DFT results

[DFT-PBEsol] titanium(III) nitride (TiN) [I4/mmm], neutral Ti-site vacancy, +0.75% biaxial (001) strain, 54-atom supercell, Ti-rich conditions: energy of formation = 3.65 eV
[PET-OMat-S+D3(BJ) (machine-learned potential)] K2Sb4S7 [C2/c], neutral S-site vacancy (site 1 of 4), relative to the pure elements, supercell of 26 atoms: energy of formation = 1.64 eV